Calculated properties

At the level of a mean-field microkinetic model on optB88-vdW//rev-vdW-DF2 (worse than guessing on published processes), thermal ALD of Co on Co(0001) from CoH(PF3)4, then CH3CH2OH (doses: 10 Pa for 2 s then 100 Pa for 10 s, with 5 s purges) (remark: this model missed its lab check; saturation is unsure, as dense layers rebuild the surface; unlimited, CVD-like growth from an endless supply of gas, with solid C favoured; the precursor alone deposits more if its residues can form a compound; not yet steady) shows a net Co atom uptake per ALD cycle at 300 °C of 0.74 atoms/nm².